Computed values

According to DFT-r2SCAN, the Rb3SiTe3(010) surface (C2/m, No. 12) has a surface energy per unit area of 0.22 J m⁻².